Simulation summary

PBE0-D3(BJ) on r2SCAN+rVV10 geometries run on fluorine-doped silicate glass (SiOF) with 7 at% F (Si36F8O68 supercell), reaction Si-O + H2S → Si-SH + H-O of one molecule with one Si-O bond, at one 1.61 Å bond picked as typical, with the attacked Si bonded to 4 O, and the leaving O to 2 Si at an angle of 168° to the bond (remark: the glass is a bond-switching model) finished: calculated E_LUMO − E_HOMO at Γ for the starting cell without the molecule = 8.47 eV, calculated Eg (supercell, Γ, pre-reaction complex) = 6.21 eV, calculated band gap Eg at Γ for the transition structure = 6.44 eV, calculated zone-center band gap of the reacted supercell = 6.61 eV
PBEsol on HSE06 geometries run on monoclinic ZrO2 (#14), nearest-neighbor Y(Zr)–Y(Zr) pair, charge -1, spin 1/2, about C1 symmetry, nucleus: O with 2 Zr at 2.00 to 2.14 Å and 1 Y at 2.18 Å, 2.87 Å from the atom with the most spin (remark: this charge is never the stable one) finished: ¹⁷O A_iso = -5.28 MHz, axial component of the ¹⁷O hyperfine tensor, (A∥ − A_iso)/2 = -9.58 MHz, ¹⁷O quadrupole coupling constant = -1.34 MHz, integrated spin magnetization in the atom's Voronoi volume = 0.062 electrons
DFT-r2SCAN run on Mo3Si (Pm-3n), added Ta atom, having taken the site of one Mo, which it pushed off finished: Bader charge on Ta = 0.88 e, local magnetic moment on Ta = 0 μB, relaxation volume = 28.4 Å3, shortest Ta-Mo interatomic distance = 2.51 Å, shortest Ta-Si interatomic distance = 2.70 Å
DFT-r2SCAN run on amorphous 2:1:3 indium-gallium-zinc oxide, Zn atom (bonded to 4 O at 1.95 to 2.03 Å), defect-free, quenched sample 4 (remark: such values missed their lab check; a learned potential made the glass) finished: C_Q(⁶⁷Zn) = 23.4 MHz, electric-field-gradient (EFG) asymmetry η = 0.17